Calculated properties

With DFT-r2SCAN, we obtain for the (100) surface of BaIrNiAs2 (I-4m2) (4.0 Å film) a mean nearest-neighbour distance of 2.519 Å, a geometric slab thickness excluding atomic radii of 3.756 Å and a min. internuclear distance of 2.273 Å.
Calculations on an orthorhombic SnGe2Se2Te(110) slab (Cmc21) (film 11.4 angstroms in thickness) with DFT-HSE06 yield a mean nearest-neighbour distance of 2.623 Å, a geometric slab thickness excluding atomic radii of 10.04 Å and a min. internuclear distance of 2.517 Å.
Calculations on a rhombohedral Ni2CoSr(11-20) slab (R-3m) (film 8.0 angstroms in thickness) with DFT-PBEsol yield a mean nearest-neighbour distance of 2.438 Å, a geometric slab thickness excluding atomic radii of 6.200 Å and a min. internuclear distance of 2.276 Å.
Calculations on a tetragonal Al4Cr3(100) slab (I4/mmm) (film 6.0 angstroms in thickness) with DFT-PBEsol yield a mean nearest-neighbour distance of 2.437 Å and a geometric slab thickness excluding atomic radii of 5.144 Å.
Calculations on a tetragonal PdRuLaSi2(100) slab (I-4m2) (film 10.3 angstroms in thickness) with DFT-r2SCAN yield a mean nearest-neighbour distance of 2.504 Å, a geometric slab thickness excluding atomic radii of 8.813 Å and a min. internuclear distance of 2.314 Å.
Calculations on a tetragonal RhCaAsF(100) slab (P4/nmm) (film 10.0 angstroms in thickness) with DFT-r2SCAN yield a mean nearest-neighbour distance of 2.340 Å, a geometric slab thickness excluding atomic radii of 8.599 Å and a min. internuclear distance of 2.302 Å.
Calculations on a tetragonal CuPt(001) slab (I41/amd) (film 9.5 angstroms in thickness) with DFT-r2SCAN yield a mean nearest-neighbour distance of 2.653 Å, a geometric slab thickness excluding atomic radii of 7.558 Å and a min. internuclear distance of 2.647 Å.
With DFT-r2SCAN, we obtain for a tetragonal CoScC2(100) slab (P4/nmm) (film 11.6 angstroms in thickness) a mean nearest-neighbour distance of 1.744 Å, a geometric slab thickness excluding atomic radii of 10.07 Å and a min. internuclear distance of 1.335 Å.
With DFT-PBEsol, we obtain for a hexagonal ScInO3(11-20) slab (P63/mmc) (film 6.9 angstroms in thickness) a mean nearest-neighbour distance of 2.021 Å, a geometric slab thickness excluding atomic radii of 5.259 Å and a min. internuclear distance of 1.876 Å.
With DFT-PBEsol, we obtain for the (010) surface of USi (Pnma) (7.0 Å film) a mean nearest-neighbour distance of 2.442 Å, a geometric slab thickness excluding atomic radii of 5.561 Å and a min. internuclear distance of 2.365 Å.
Calculations on a tetragonal Al8In(001) slab (I4/mmm) (film 8.0 angstroms in thickness) with DFT-r2SCAN yield a mean nearest-neighbour distance of 2.828 Å, a geometric slab thickness excluding atomic radii of 6.779 Å and a min. internuclear distance of 2.806 Å.
Calculations on a tetragonal ZnCuIr2(110) slab (P4mm) (film 7.7 angstroms in thickness) with DFT-r2SCAN yield a mean nearest-neighbour distance of 2.552 Å, a geometric slab thickness excluding atomic radii of 6.011 Å and a min. internuclear distance of 2.489 Å.
With DFT-r2SCAN, we obtain for a tetragonal Al4Ni2PtRu(110) slab (P4mm) (film 4.2 angstroms in thickness) a mean nearest-neighbour distance of 2.472 Å, a geometric slab thickness excluding atomic radii of 2.234 Å and a min. internuclear distance of 2.417 Å.
With DFT-r2SCAN, we obtain for an orthorhombic Al2NiLu(001) slab (Cmcm) (film 10.2 angstroms in thickness) a mean nearest-neighbour distance of 2.495 Å, a geometric slab thickness excluding atomic radii of 9.283 Å and a min. internuclear distance of 2.394 Å.
With DFT-HSE06, we obtain for a monoclinic Cd3MgS2Te2(010) slab (Cm) (film 10.9 angstroms in thickness) a mean nearest-neighbour distance of 2.556 Å, a geometric slab thickness excluding atomic radii of 9.552 Å and a min. internuclear distance of 2.376 Å.
With DFT-PBEsol, we obtain for a thin (10-10)-oriented layer of La2CaTe3 (thickness ≈ 12 Å, indexed as {211} in the underlying cubic cell, Y substituted for the outermost La) a mean nearest-neighbour distance of 3.027 Å, an out-of-plane distance between the outermost atoms of 10.17 Å and a separation between a replacement atom and the closest atom in the rest of the thin film of 2.909 Å.
With DFT-r2SCAN, we obtain for a tetragonal Ag2Pd5Zr(100) slab (I4/mmm) (film 8.1 angstroms in thickness) a mean nearest-neighbour distance of 2.728 Å, a geometric slab thickness excluding atomic radii of 6.251 Å and a min. internuclear distance of 2.657 Å.
With DFT-r2SCAN, we obtain for a tetragonal MoTi2Sb(110) slab (P4/mmm) (film 4.8 angstroms in thickness) a mean nearest-neighbour distance of 2.595 Å, a geometric slab thickness excluding atomic radii of 3.276 Å and a min. internuclear distance of 2.479 Å.
With DFT-r2SCAN, we obtain for the (010) surface of Au4Cu2Zn3 (C2/m) (5.7 Å film) a mean nearest-neighbour distance of 2.605 Å, a geometric slab thickness excluding atomic radii of 3.840 Å and a min. internuclear distance of 2.560 Å.
With DFT-r2SCAN, we obtain for rhombohedral Ir3PdYb2 (R-3m) (remark: doubtful: two programs disagree under PBEsol) a mean nearest-neighbour distance of 2.785 Å, a lattice parameter a of 5.253 Å and a mean separation ⟨d⟩ between iridium and its 6 closest neighbors of 2.640 Å.
Calculations on a tetragonal AgAuHf(100) slab (P4/nmm) (film 8.6 angstroms in thickness) with DFT-r2SCAN yield a mean nearest-neighbour distance of 2.790 Å, a geometric slab thickness excluding atomic radii of 7.025 Å and a min. internuclear distance of 2.742 Å.
With DFT-r2SCAN, we obtain for the (110) surface of MgY2 (P4/mmm) (10.3 Å film) a mean nearest-neighbour distance of 3.271 Å, a geometric slab thickness excluding atomic radii of 7.974 Å and a min. internuclear distance of 3.225 Å.
Calculations on a rhombohedral ZrHf3C2N2(11-20) slab (R3m) (film 4.8 angstroms in thickness) with DFT-r2SCAN yield a mean nearest-neighbour distance of 2.182 Å, a geometric slab thickness excluding atomic radii of 3.312 Å and a min. internuclear distance of 2.115 Å.
With DFT-r2SCAN, we obtain for the (010) surface of TiAl5 (C2/m) (12.8 Å film) a mean nearest-neighbour distance of 2.716 Å, a geometric slab thickness excluding atomic radii of 11.02 Å and a min. internuclear distance of 2.670 Å.
With DFT-HSE06, we obtain for the (010) surface of BaC2 (C2/c) (9.4 Å film) a mean nearest-neighbour distance of 1.779 Å, a geometric slab thickness excluding atomic radii of 7.532 Å and a min. internuclear distance of 1.251 Å.
Calculations on the (010) surface of PdNiSn4 (P21/c) (10.4 Å film) with DFT-r2SCAN yield a mean nearest-neighbour distance of 2.589 Å, a geometric slab thickness excluding atomic radii of 9.043 Å and a min. internuclear distance of 2.512 Å.
With DFT-HSE06, we obtain for a tetragonal ordered MgS0.5Te0.5(110) slab (I-42d) (film 4.3 angstroms in thickness) a mean nearest-neighbour distance of 2.451 Å, a geometric slab thickness excluding atomic radii of 3.000 Å and a min. internuclear distance of 2.364 Å.
Calculations on an orthorhombic La2Sb(010) slab (Pnma) (film 10.1 angstroms in thickness) with DFT-r2SCAN yield a mean nearest-neighbour distance of 3.273 Å, a geometric slab thickness excluding atomic radii of 7.601 Å and a min. internuclear distance of 3.247 Å.
Calculations on the (100) surface of Ti4Al (Imma) (6.6 Å film) with DFT-r2SCAN yield a mean nearest-neighbour distance of 2.705 Å, a geometric slab thickness excluding atomic radii of 4.580 Å and a min. internuclear distance of 2.634 Å.
With DFT-r2SCAN, we obtain for an orthorhombic IrGeP(010) slab (Pmn21) (film 10.8 angstroms in thickness) a mean nearest-neighbour distance of 2.326 Å, a geometric slab thickness excluding atomic radii of 9.772 Å and a min. internuclear distance of 2.246 Å.
With DFT-r2SCAN, we obtain for a rhombohedral RhSrF6(11-20) slab (R-3m) (film 10.8 angstroms in thickness) a mean nearest-neighbour distance of 1.998 Å, a geometric slab thickness excluding atomic radii of 9.960 Å and a min. internuclear distance of 1.877 Å.
With DFT-r2SCAN, we obtain for the (001) surface of SrNbO3 (Pnma) (8.5 Å film) a mean nearest-neighbour distance of 2.076 Å, a geometric slab thickness excluding atomic radii of 7.643 Å and a min. internuclear distance of 1.845 Å.